Formula	Space group	System	Functional	Remark	Result
carbon	Fd-3m, no. 227	substitutional Zn	DD-RSH-CAM	-	closest zinc–carbon distance, charge state +1 1.82 Å; off-center displacement of Zn (charge state +1) 0.00 Å; closest zinc–carbon distance, charge state 0 1.78 Å; off-center displacement of Zn (charge state 0) 0.05 Å; closest zinc–carbon distance, charge state -1 1.78 Å; off-center displacement of Zn (charge state -1) 0.04 Å
zinc-blende carborundum	-	Zn atom occupying a Si lattice site	r2SCAN meta-GGA	this charge state isn't settled	closest zinc–carbon distance, charge state 0 1.99 Å; off-center displacement of Zn (charge state 0) 0.05 Å